First-principles data

DD-RSH-CAM with spin-orbit coupling predicts that Hf2CN4 [P-3m1] has a calculated E_gap of 4.0 eV. r²SCAN+rVV10 gives AlB2-type HfB2 [P6/mmm] a formation energy per atom of -1.1 eV/atom. Experimentally, it has a formation enthalpy of -80 kcal/mol, or -1.16 eV/atom (298 K). r²SCAN gives the (221) surface of CaAg3Ga2 [Cmmm] a surface energy per unit area of 0.9 J m-2. r²SCAN0 gives In5La3O12 [Ia-3d] an optical dielectric constant of 3.75, a min. optical phonon freq. (Γ point) of 71 1/cm and a highest Γ-point phonon frequency including LO–TO splitting of 689 1/cm.